Calculated properties

- Mo(110) + 0.9 Cl nm⁻² (terrace), etch step *MoOCl2 + *Cl → MoOCl3(g) (the Mo is an adatom, and takes Cl from the terrace), 1.12 nm² cell: r²SCAN+rVV10 (remark: not checked against measurements; the open-shell product is less sure) reaction energy (to the separated products) 6.25 eV
- SiO2 glass, reaction Si-O + H2 → Si-H + H-O of one molecule with one Si-O bond, at one 1.64 Å bond picked for a low product, with the attacked Si bonded to 4 O, and the leaving O to 2 Si at an angle of 157° to the bond: rev-vdW-DF2 on r²SCAN+rVV10 geometries (remark: the same calculation in r2SCAN+rVV10 missed its lab check on reaction energies; a learned potential made the glass) reaction energy (from the free gas and the empty glass, negative if favourable) 0.29 eV
- the reaction Al(CH3)3Cl* + WOCl3* → Al(CH3)2Cl* + WO(CH3)Cl3* on W(110): r²SCAN+rVV10//rev-vdW-DF2 (remark: this method puts whole depositions too far uphill; a bond is so stretched that an adsorbate may be little more than its pieces) reaction energy (each species adsorbed separately) 0.87 eV
- clean ruthenium (0001) surface, reaction HfCp(NMe2)3 → Hf(C5H5)(NMe2)2* + NMe2* (HfCp(NMe2)3 = (cyclopentadienyl)tris(dimethylamido)hafnium) at a full inhibitor layer of acetylacetone (enol) (bound by Hacac → C5H7O2* + ½ H2; 2.5 per nm²), less one molecule per cell,, 1.57 nm² cell: rev-vdW-DF2//r²SCAN+rVV10 (remark: not checked against measurements) reaction energy (from the separated reactants to the adsorbed products) 0.31 eV
- reaction Mo(N(CH3)2)3(NH2)* → Mo(N(CH3)2)2(NH2)* + N(CH3)2* on Mo/N-terminated β-Mo2N(001): optB88-vdW//rev-vdW-DF2 (remark: this method puts whole depositions too far uphill) reaction energy (each species adsorbed separately) -0.14 eV
- clean a-HfO2 surface, reaction [C4H9S]* + MoO2Cl2 → Cl* + [C4H9S]MoO2Cl at a full inhibitor layer of butanethiol (bound by BuSH → C4H9S* + H*; 0.8 per nm²), 1.19 nm² cell: r²SCAN+rVV10 (remark: not checked against measurements; one patch of a glass that a learned potential made) reaction energy (from the separated reactants to the separated products) -0.28 eV
- decomposition of surface-bound CH to surface-bound carbon and hydrogen atoms on cobalt/silicon-terminated CoSi(100): optB88-vdW//rev-vdW-DF2 (remark: not checked against measurements; the surface itself rearranges) reaction energy (each species adsorbed separately) 1.06 eV
- TiN(111) + 1 ML O (next-layer N sites) + 1/3 ML H (on O), reaction O-H* + MoOCl4 → O-MoCl4(OH)*, 0.93 nm² cell: optB88-vdW//r²SCAN+rVV10 (remark: not checked against measurements) reaction energy (from the separated reactants to the adsorbed products) -1.38 eV